First-principles data

(H3O)2(N2O5)(NO3)2 [P-1] by HSE06 -> calculated band gap 5.00 eV